DFT results

compound	symmetry	method	remark	result
TiAl3-type Pd3In	No. 139	r²SCAN	-	net magnetic moment μ 0.0 μ_B/atom
orthorhombic Ca3GeO(110) covered by TiO2(110) (P4_2/mnm)	-	r²SCAN+rVV10 with HSE06 band edges	-	E_v(TiO2) - E_v(Ca3GeO) -3.33 eV; E_c(TiO2) - E_c(Ca3GeO) -0.564 eV
orthorhombic Cu3Ge(100) contact to TiO2(101) (P4_2/mnm)	-	r²SCAN+rVV10 with HSE06 band edges	this method failed a lab check: a barrier's change between two metals on one substrate	n-SBH 0.557 eV; p-SBH 2.82 eV
R-3m Bi2Se3(0001) on C2/m In2Si2O7(010)	-	r²SCAN+rVV10	-	work of separation W_sep 0.489 J/m2; shortest distance across the interface 2.75 Å; interfacial dipole -0.880 eV
NiAl(110)/rock salt-type KCl(001) interface	-	r²SCAN+rVV10	this method failed a lab check: a work of adhesion's change between two substrates	work of separation W_sep 0.260 J/m2; W_adh (upper limit 2 × metal surface energy) 0.255 J/m2; contact angle (CA) 151 °
hexagonal WSe2(0001) with a trigonal SrZn2As2(0001) overlayer	-	r²SCAN+rVV10	-	work of separation W_sep 0.359 J/m2; shortest distance across the interface 2.98 Å; interfacial dipole 0.255 eV
monoclinic Ga2Se3(010) with a tetragonal CoPt(100) overlayer	-	r²SCAN+rVV10	this method failed a lab check: work of separation	work of separation W_sep 1.98 J/m2
Ni3Al in contact with amorphous SiO2	-	r²SCAN with HSE06 band edges	a learned potential made the glass; doubtful	p-SBH 4.86 eV
film of Ru2Si on BAs(001)	-	r²SCAN	-	interfacial energy per unit area (γ_int) 1.14 J/m2
cubic SiGe(110) covered by tetragonal InGaP2(100) [zincblende (110)]	-	r²SCAN+rVV10 with HSE06 band edges	-	E_v(InGaP2) - E_v(SiGe) -0.645 eV; E_c(InGaP2) - E_c(SiGe) 0.127 eV
LaOCl on ZrSe3	-	HSE06 with r²SCAN's spin-orbit shift	-	calculated band gap E_g of ZrSe3 1.22 eV; calculated band gap E_g of LaOCl 5.90 eV
I41/amd Sn(110) on Pnma Ni2Si(100), fit 4	-	r²SCAN+rVV10	-	work of separation W_sep 2.70 J/m2; shortest distance across the interface 2.50 Å; work function difference (Sn minus Ni2Si) -0.0168 eV
Mg(0001) contact to 1L-WSSe (S side down)	-	r²SCAN+rVV10	-	rigid work of separation 0.535 J/m2; out-of-plane spacing between the 2D layer and the electrode 2.69 Å; work function Φ of the contact 3.89 eV; shift of the vacuum level caused by the 2D overlayer -0.145 eV
scandium aluminate perovskite	No. 62	evGW0 from r²SCAN	-	smallest direct gap from eigenvalue self-consistent GW0 8.36 eV
Fe(110)/orthorhombic perovskite-type LaGaO3(100) interface	-	r²SCAN+rVV10	this method failed a lab check: a work of adhesion's change between two substrates	work of separation W_sep 2.11 J/m2; W_adh (upper limit 2 × metal surface energy) 2.11 J/m2; contact angle (CA) 105 °
Re(0001) contact to 1L-phosphorene	-	r²SCAN+rVV10 with HSE06 band edges	the sheet didn't stay whole; this method failed a lab check: a barrier's change between two contacts, against spectra	n-SBH 0.597 eV; p-SBH 0.920 eV
tetragonal La2O2Te(101) with a hexagonal CdS(10-10) overlayer	-	r²SCAN+rVV10	-	work of separation W_sep 0.905 J/m2; shortest distance across the interface 2.23 Å; interfacial dipole 2.38 eV
TiO2(110) (P4_2/mnm) covered by cubic BeSe(110)	-	r²SCAN+rVV10 with HSE06 band edges	-	E_v(BeSe) - E_v(TiO2) 1.20 eV; E_c(BeSe) - E_c(TiO2) 1.16 eV
tetragonal CdSnP2(110) covered by cubic InP(110)	-	r²SCAN+rVV10 with HSE06 band edges	-	E_v(InP) - E_v(CdSnP2) -0.0377 eV; E_c(InP) - E_c(CdSnP2) 0.145 eV
tetragonal TaRu(101) with a face-centered cubic Au(100) overlayer, coincidence cell 4	-	r²SCAN+rVV10	-	work of separation W_sep 3.55 J/m2; shortest distance across the interface 2.66 Å; work function difference (Au minus TaRu) 0.474 eV
Tc solute in Al at 700 K	-	r²SCAN	-	volume increase per atom of solute in solid solution -6.05 Å^3
orthorhombic P(010) covered by tetragonal CdZnTe2(100) [zincblende (110)]	-	r²SCAN+rVV10 with HSE06 band edges	-	E_v(CdZnTe2) - E_v(P) -0.782 eV; E_c(CdZnTe2) - E_c(P) 0.354 eV
scheelite ZrGeO4(001) with a tetragonal Mo5Si3(100) overlayer	-	r²SCAN+rVV10	-	shortest distance across the interface 2.13 Å; interfacial dipole 0.0514 eV
Fm-3m Pt(100) on Cmcm CaPtO3(010), fit 2	-	r²SCAN+rVV10 with HSE06 band edges	this method failed a lab check: a barrier's change between two metals on one substrate	n-SBH 2.08 eV; p-SBH 1.03 eV
Sb(0001)/rock salt-type SrO(001) interface	-	r²SCAN+rVV10	-	vertical distance across the interface 3.39 Å
cubic CaSe(100) with a cubic RuTe2(100) overlayer	-	r²SCAN+rVV10	-	work of separation W_sep 0.355 J/m2; shortest distance across the interface 3.33 Å; interfacial dipole 0.358 eV
Ni(001)/Mg-ended cubic perovskite-type KMgF3(001) interface	-	r²SCAN+rVV10	this method failed a lab check: a work of adhesion's change between two substrates	work of separation W_sep 0.620 J/m2; W_adh (upper limit 2 × metal surface energy) 0.623 J/m2; contact angle (CA) 142 °
tetragonal HgI2(001) covered by rhombohedral Sb2Te3(0001)	-	r²SCAN+rVV10 with HSE06 band edges	-	E_v(Sb2Te3) - E_v(HgI2) 1.38 eV; E_c(Sb2Te3) - E_c(HgI2) -0.173 eV
ZrSi on InP(001)	-	r²SCAN	-	interfacial energy per unit area (γ_int) 0.256 J/m2
fcc Cu(111) with an orthorhombic NbB(001) overlayer	-	r²SCAN+rVV10	-	work of separation W_sep 3.55 J/m2; shortest distance across the interface 2.14 Å; work function difference (NbB minus Cu) -1.40 eV
I4/mcm W5Si3(100) on Pna21 CdP2(010)	-	r²SCAN+rVV10 with HSE06 band edges	this method failed a lab check: a barrier's change between two metals on one substrate	n-SBH 1.03 eV; p-SBH 1.09 eV
Pu2C3-type Y2C3(100) with a TaN(10-10) (P-6m2) overlayer	-	r²SCAN+rVV10	-	work of separation W_sep 1.84 J/m2; shortest distance across the interface 2.24 Å; work function difference (TaN minus Y2C3) 2.52 eV